Computed values

| Crystal | Symmetry | Functional | Result |
|---|---|---|---|
| C7H13Cl2N3OPt | P-1 | r²SCAN with spin–orbit coupling | valence spin splitting 0.00 meV; valence spin splitting coefficient α 0.00 eV Å; conduction spin splitting 0.00 meV; conduction spin splitting coefficient α 0.00 eV Å |
| BaAg2SiTe3Se | Cm | r²SCAN with spin–orbit coupling | valence spin splitting 3 meV; valence spin splitting coefficient α 0.20 eV Å; conduction spin splitting 2 meV; conduction spin splitting coefficient α 0.16 eV Å |
| Rb3YNb2O8 | P-3m1 | r²SCAN with spin–orbit coupling | valence spin splitting 0.00 meV; valence spin splitting coefficient α 0.00 eV Å; conduction spin splitting 0.00 meV; conduction spin splitting coefficient α 0.00 eV Å |
| KSiF5 | Imm2 | r²SCAN with spin–orbit coupling | valence spin splitting 0.00 meV; conduction spin splitting 0.00 meV |
| Pb4Ga4GeS12 | P-421c | r²SCAN with spin–orbit coupling | valence spin splitting 0.00 meV; conduction spin splitting 110 meV |
| Na2YMoO4(PO4) | Ibca | r²SCAN with spin–orbit coupling | valence spin splitting 0.00 meV; valence spin splitting coefficient α 0.00 eV Å; conduction spin splitting 0.00 meV; conduction spin splitting coefficient α 0.00 eV Å |
| Rb(H2Se)(SeH) | Cmc21 | r²SCAN with spin–orbit coupling | valence spin splitting 20 meV; conduction spin splitting 0.00 meV; conduction spin splitting coefficient α 0.12 eV Å |
| Cu7P12S9Br7 | P63mc | r²SCAN with spin–orbit coupling | valence spin splitting 0.00 meV; conduction spin splitting 0.00 meV |